Simulation summary

| formula | symmetry | case | functional | remark | result |
|---|---|---|---|---|---|
| Ba2SrAl2As4 | C2/m | - | r2SCAN+D3(BJ) | - | calculated minimum direct band gap 0.649 eV |
| InGaPSb | I212121 | neutral Ga-on-In antisite, 32-atom cell, from the pure elements | PET-MAD-S 1.6+D3(BJ) (machine-learned potential) | - | ΔE_f -0.13 eV |
| Ca2ScAg3 | P4/mmm | Cd substituting for Ag (14-fold site), 1 in 12 | PET-OMat-S (machine-learned potential) | - | substitutional energy 0.13 eV |
| Pd3Au3Ag | P63/m | - | hybrid DFT (HSE06) | - | calculated E_g 0.00 eV |
| Ca2Rh2SiGeN2 | #11 | - | PET-OMAD-S (machine-learned potential) | - | average volume per atom 15.8 Å^3/atom |
| intermetallic Ag2Cu7 | #139 | (110) facet, 3.9 Å slab | DFT-LDA | - | vacuum work function 5.07 eV |
| Nb3Si5C8 | P3m1 | Ta substituting for Nb (site 3 of 3), 16.7% Ta | r2SCAN+SOC | - | near-Fermi-level density of states (DOS, window half-width ≈ 0.4 eV) 0.316 states/eV per atom |
| Sc6RuP2 (scandium ruthenium phosphide) | #157 | neutral hydrogen interstitial defect (H_i), calculated in a cell of 27 atoms | DFT (PBEsol) | - | near-Fermi-level density of states (DOS, window half-width ≈ 0.4 eV) 0.945 states/eV per atom |
| Hf2GaN (hafnium gallium nitride) | #166 | (11-20) facet, 4.8 Å slab | BLYP | - | vacuum work function 2.77 eV |
| CaMgZn2Al | I-4m2 | (100) surface, 8.4 Å film | DFT-LDA | - | vacuum work function 3.65 eV |
| Ti6Al2O | Fm-3m | neutral Al vacancy, 36-atom cell | hybrid DFT (HSE06) | doubtful | net spin magnetization integrated over the cell 0.250 Bohr magnetons; largest on-site spin moment 0.020 Bohr magnetons |
| NbIr | Pmma | Ti substituting for Nb (site 2 of 2), 1 in 12 | r2SCAN+SOC | - | near-Fermi-level density of states (DOS, window half-width ≈ 0.4 eV) 0.841 states/eV per atom |
| Hf3VAl2C2 (hafnium vanadium aluminum carbide) | #156 | (11-20) facet, 6.3 Å slab | DFT (PBEsol) | - | vacuum work function 3.38 eV |
| YScHf2P4 (yttrium scandium hafnium phosphide) | #10 | antimony dopant on a phosphorus site (Sb_P) (next to 3 Hf, 1 Sc and 2 Y), 1 out of 16 | TM | - | near-Fermi-level density of states (DOS, window half-width ≈ 0.4 eV) 0.339 states/eV per atom |
| MgZn4SeTe4 | #8 | - | SevenNet-l3i5 (machine-learned potential) | - | average volume per atom 29.3 Å^3/atom |
| Sc4CSe3 | #65 | neutral scandium monovacancy (V_Sc) (13-fold site), calculated in a cell of 32 atoms | hybrid DFT (HSE06) | - | near-Fermi-level density of states (DOS, window half-width ≈ 0.4 eV) 0.245 states/eV per atom |
| ScSbSe | P4/nmm | (110) surface, 10.7 Å film | hybrid DFT (HSE06) | - | calculated E_g 0.00 eV |
| Cs2K2HgSb2 | R-3m | (11-20) surface, 15.2 Å film | hybrid DFT (HSE06) | - | calculated minimum direct band gap 1.042 eV |
| HfPt4S4Se6 | #12 | - | r2SCAN+D3(BJ) | - | enthalpy of formation -0.72 eV per atom |
| beta-cristobalite SiO2 | I-42d | Re substituting for Si, 1 in 16 | hybrid DFT (HSE06) | doubtful: two programs disagree under PBEsol | largest on-site spin moment 0.544 Bohr magnetons |
| Sr2MnTeO6 | I4/m | (100) surface, 11.2 Å film | HISS | not the ground state | conduction band minimum below the vacuum level 4.35 eV |
| kotulskite (palladium monotelluride) | - | bromine dopant on a tellurium site (Br_Te), 1 out of 16 | PET-MAD-S 1.6 (machine-learned potential) | - | substitutional energy 0.07 eV |
| InGa2Al3As6 (indium gallium aluminum arsenide) | #146 | germanium dopant on an arsenic site (Ge_As) (site 3 of 4), 1 out of 24 | DFT (r2SCAN) | - | lattice parameter along the a axis 7.019 Å; c-axis lattice parameter 20.01 Å; average distance from the dopant site to its 4 nearest neighbors 2.438 Å; volume change per atom 0.160 % |
| ZrGe3 (zirconium germanide) | - | thin (001)-oriented layer, ~10 Å thick, outermost Zr replaced by Hf | HISS | doubtful: this k-mesh is coarse for a metal | vacuum work function 4.40 eV |